First-principles data

Sr<sub>2</sub>ZrRuO<sub>6</sub> (space group C2/m) (uniaxial strain ε = +1.5% along [100]) was studied in PBEsol, where its magnetic moment per atom equals 0.2 μB/atom.
Within r²SCAN, VBr<sub>2</sub> (vanadium(II) bromide) (space group P-3m1) (remark: not the ground state) is found to have a magnetic moment per atom of 1.0 μB/atom.